Task: estimate the HSE06 hybrid DFT result for missing O atom with S added, near the boundary of amorphous SiO2 on amorphous InGaZnO4 (at a depth of 6.4 Å in amorphous InGaZnO4 from interface 1) (remark: one site in one model; the glass itself may hold the carrier; the passivant doesn't stay bonded at the defect; includes a wider rearrangement of the stack; an unsure charge correction; this method missed its lab check).
Answer: transition level above valence band of amorphous InGaZnO4 (+6/+4) 1.88 eV